| compound | space group | method | threshold energy for direct absorption of 1 per micrometer [eV] | calculated onset–gap separation (E_onset − E_gap) [eV] | threshold energy for direct absorption of 10 per micrometer [eV] | α_dir(589 nm) [per μm] | theoretical maximum power conversion efficiency of a 0.5 μm thick solar cell from direct absorption [%] |
|---|---|---|---|---|---|---|---|
| strontium silver copper fluoride (Sr2AgCuF8) | No. 2 | r2SCAN shifted to the HSE06 gap | 3.63 | 0.55 | 5.55 | 0.00 | 0.2 |